Simulation summary

Task: estimate the PBEsol on rescaled r2SCAN geometries result for decohesion at a (111) layer of interstitial oxygen atoms in Ir (Fm3̄m, No. 225) (3.91 O per nm² or 1 per 4 primitive cells of the plane, neutral cell, cut between atomic planes 2.22 Å apart) (remark: not checked against measurements).
Answer: change in the work of rigid separation from the pure host value, per oxygen atom -2.96 eV, peak cohesive stress in unrelaxed cleavage, approximated by the stress at r2SCAN's peak-stress opening 31.7 GPa and relative change in cohesive strength vs. the pure crystal (estimated at the r2SCAN peak-stress separation) -29.1 %